## BiBrTe on BiTeBr
HSE06 with a spin-orbit shift results
calculated energy gap of BiTeBr: 1.226 eV
calculated energy gap of BiBrTe: 1.226 eV